ZnFeSi2O6 (space group C2/c), (100) surface by r2SCAN+U+rVV10 -> surface formation energy 1.2 J/m²
(110)-oriented Cu2InBSe4 surface (space group I-4) by r²SCAN -> surface formation energy 0.3 J/m²
W3Ru5B2 (space group P4/mbm) by r²SCAN -> theoretical energy gap 0.0 eV
YPt8P2 (yttrium platinum phosphide) (space group C2/m), (111) facet by r²SCAN -> work function 4.8 eV
(0001)-oriented intermetallic Zr2Zn3Al surface (space group R-3m) by r²SCAN -> surface formation energy 1.7 J/m²
Ca2PtN2 (calcium platinum nitride) (space group I4/mmm) by r²SCAN -> site magnetic moment (max.) 0.51 μB, magnetisation μ0M 0.00 T, ferromagnetic stabilization energy relative to the lowest competing magnetic order -120 meV per magnetic atom
AgGaTeSe (space group I212121) by a search for surface states (r2SCAN) (remark: may differ on a face or cut of like energy) -> theoretical intrusion of empty surface bands into the bulk gap 0.00 eV, theoretical extension of filled surface states into the gap from the valence band edge 0.00 eV, theoretical total in-gap energy width of surface states 0.00 eV
Al4SiC4 (space group P63mc), Co(i) by r2SCAN, against HSE06's band edges -> EC − ED 0.85 eV, defect acceptor level above the valence band edge 1.53 eV, deepest defect transition level, from the nearer of the VBM and CBM 0.85 eV
ZrTe7S8O32 (space group P1) by HSE -> theoretical energy gap 4.2 eV
intermetallic TaMnPt2 (space group P4/mmm) by r²SCAN -> Wulff-shape surface energy Σγ_hkl A_hkl/ΣA_hkl 2.14 J/m², flatness of the crystal's equilibrium form 1.14, elongation of the equilibrium crystal shape 1, Wadell sphericity of the Wulff polyhedron 0.93, formation energy of a 5 nm nanoparticle -0.455 eV atom⁻¹
Bi14CrO24 (bismuth chromium oxide) (space group P1) by HSE -> theoretical minimum direct energy gap 3.24 eV
intermetallic Sr2Ag6In (space group P-3m1), compare: mixture by RPBE -> volume calculated with the RPBE functional 25.23 Å^3/atom, E_form (GGA-RPBE) -0.233 eV atom⁻¹
In5SnSb3Te (space group P1) by derived from HSE06, and from the study of doping limits (r2SCAN, against HSE06's band edges) -> doping-limit window width 0.30 eV
Ba2FeUO6 (barium iron uranium oxide) (space group I4/mmm) by r2SCAN+U -> total magnetic moment per atom 0.0 μ_B/atom
galena (PbS) by G₀W₀@r2SCAN -> theoretical Eg^QP (G₀W₀) 0.92 eV [experimental value: band gap 0.41 eV (cubic, 298 K)]
HfZr3O8 (space group I-42m), interstitial O by r2SCAN, against HSE06's band edges -> EC − ED 4.66 eV, defect acceptor level above the valence band edge 2.23 eV, deepest defect transition level, from the nearer of the VBM and CBM 2.23 eV
Ba8SrAu4RuO16 (space group Cm) by r²SCAN -> cell volume per atom 17 Å^3/atom
AgBO2 (space group Cc) by r²SCAN -> total magnetic moment per atom 0.0 μ_B/atom
CdTi4N3 (cadmium titanium nitride) (space group P63/mmc), (10-10) facet by DFT-LDA -> work function 3.7 eV
(100)-oriented Cu2HgSnTe2Se2 surface (space group C2) by r2SCAN+rVV10 -> surface formation energy 0.4 J/m²
MnSc2O4 (space group Imma) by r²SCAN -> cell volume per atom 12 Å^3/atom
Y2ZrN3 (yttrium zirconium nitride) (space group Immm) by r²SCAN (remark: 99% if the elements aren't told apart) -> fraction of the Wulff shape covered by the predominant {hkl} family 65 %
Pb16RhTi15O48 (lead rhodium titanium oxide) (space group I4mm) by r²SCAN -> formation energy per atom -2.4 eV atom⁻¹
(001)-oriented CuAu-type CuInTe2 surface by r²SCAN (remark: may be polar) -> surface formation energy 0.8 J/m²